DFT results

Crystal, Symmetry, Theory, Electron density-of-states effective mass [m_e], CB effective density of states at room temperature [cm^-3], Energy difference from the first conduction band to the next with the same spin [eV], Effective hole mass for density of states calculations [m_e], Valence-band effective DOS at room temperature [cm^-3], Separation of the two highest valence bands in the VBM spin channel [eV]
Li4Mn3Fe(BO3)4, P1, r2SCAN+U, 0.69, 1.4e+19, 0.19, 19, 2.1e+21, 0.30